ordered GeSe$_{0.25}$S$_{0.75}$ (space group P$\bar{1}$), molybdenum interstitial (Mo$_{i}$), an ordered alloy / DD-RSH-CAM / distance from the Mo atom to its nearest neighbour, S (charge +4) 2.42 Å / distance from the Mo atom to its nearest neighbour, S (charge +3) 2.43 Å / distance from the Mo atom to its nearest neighbour, Ge (charge +2) 2.45 Å / distance from the Mo atom to its nearest neighbour, Ge (charge 0) 2.40 Å / distance from the Mo atom to its nearest neighbour, Ge (charge -2) 2.46 Å / distance from the Mo atom to its nearest neighbour, S (charge -4) 2.39 Å